Compound	System	Functional	Distance from the K atom to its nearest neighbour, Ga (charge +1) [Å]
CuAu-I Ga<sub>0.5</sub>Al<sub>0.5</sub>As	K<sub>i</sub>, ordered alloy	r2SCAN	2.70